Computed values

[rev-vdW-DF2] CF4/Pt(111) adsorption system: maximum F–C bond distance in the adsorbate = 1.34 angstrom